1. scandium monophosphide [No. 225], lattice fixed to that of ScAs: GGA-PBE density of states within about 0.2 eV of the Fermi level 0.124 states/eV per atom
2. Mo2ReS3Se3, sheet: WC density of states within about 0.2 eV of the Fermi level 0.439 states/eV per atom
3. Zr2CN [No. 123], -3% uniaxial deformation along [001]: GGA-PBE density of states within about 0.2 eV of the Fermi level 0.245 states/eV per atom, mean Fermi velocity 8.146 10⁵ m/s, energy relative to the unstrained cell 18.18 meV/atom, uniaxial stress, positive in tension -16.34 GPa
4. Sn2ZnS2Se [No. 44]: vdW-DF-cx density of states within about 0.2 eV of the Fermi level 0.145 states/eV per atom
5. AlTaSe2Te2, sheet, +3% uniaxial strain along a shortest lattice vector, other dimensions held: GGA-PBEsol density of states within about 0.2 eV of the Fermi level 0.316 states/eV per atom, uniaxial stress, positive in tension 0.796 N/m
6. CsCl-type TiCo: AM05 (remark: doubtful) density of states within about 0.2 eV of the Fermi level 1.351 states/eV per atom, mean Fermi velocity 3.269 10⁵ m/s
7. Nb2CSi [No. 166], 10 GPa: GGA-PBE density of states within about 0.2 eV of the Fermi level 0.655 states/eV per atom, mean Fermi velocity 4.722 10⁵ m/s
8. TiNbMoSi6 [P2], -1.2% biaxial strain in the (001) plane: GGA-PBEsol density of states within about 0.2 eV of the Fermi level 0.339 states/eV per atom, energy relative to the unstrained cell 6.244 meV/atom, mean in-plane stress, positive in tension -5.854 GPa
9. PdIn [No. 221]: GGA-PBE density of states within about 0.2 eV of the Fermi level 0.393 states/eV per atom, mean Fermi velocity 9.509 10⁵ m/s, shear modulus (Hill average) 27.97 GPa, Young's modulus (Hill average) 77.47 GPa, elastic constant C11 130.8 GPa, elastic constant C12 103.2 GPa
10. TiNbRu4Al2 [No. 123]: LAK density of states within about 0.2 eV of the Fermi level 0.609 states/eV per atom
11. strontium iron niobate [No. 123], lattice fixed to that of Sr2AlNbO6: r²SCAN density of states within about 0.2 eV of the Fermi level 0.147 states/eV per atom, spin polarisation near the Fermi level -26.74 %, largest spin moment on one atom 3.712 μB
12. merenskyite (palladium ditelluride), 6 GPa: SCAN density of states within about 0.2 eV of the Fermi level 0.434 states/eV per atom, mean Fermi velocity 7.890 10⁵ m/s
13. CoTa2 [Fm-3m], on the lattice of CoCu2: SCAN density of states within about 0.2 eV of the Fermi level 0.686 states/eV per atom, mean Fermi velocity 4.888 10⁵ m/s, spin polarisation near the Fermi level 23.35 %, largest spin moment on one atom 0.691 μB
14. SiGe [P63/mmc]: GGA-PBEsol density of states within about 0.2 eV of the Fermi level 0.366 states/eV per atom, energy relative to the R-3m structure 255.7 meV/atom
15. InBPAs [No. 6]: GGA-PBEsol (remark: doubtful) density of states within about 0.2 eV of the Fermi level 0.054 states/eV per atom
16. ZrSi2CGe2 [No. 156]: GGA-PBE density of states within about 0.2 eV of the Fermi level 0.466 states/eV per atom